Simulation summary

We ran rev-vdW-DF2 on substitutional Mg at the Ni site 0.3 Å below the Ni/Si-terminated NiSi(111) surface (shortest axis b, longest axis c, magnesium relaxes out of the lattice site) and found that its h_Mg above the clean-surface top atomic plane is 0.82 Å, its displacement Δr of Mg from its nominal lattice site is 1.13 Å, its d_min(Mg–Si) is 2.60 Å, its d_min(Mg–Ni) is 2.85 Å, its Bader charge of the magnesium atom is 1.34 e and its largest shift in a host atom's position is 0.42 Å.